Mo(110) with one threefold-site O atom per two top-layer Mo atoms (2×1 periodicity), surface Mo atom (bonded to H, O and 10 Mo, and to C of the adsorbate; 1.2 Å below the adsorbate-free surface's top heavy atom) beside reacted InMe3 (split into CH3In (on Mo) and 2 × CH3 (on Mo)), coverage = 0.89/nm2 by RPBE ΔSCF on r2SCAN+rVV10 geometries (remark: its lab check passed, but had no case like this; other products may be lower) -> Mo 3d5/2 binding energy (referenced to the Fermi level, calibrated to one measured line) 228.02 eV, Mo 3d5/2 binding energy shift relative to the substrate peak 0.12 eV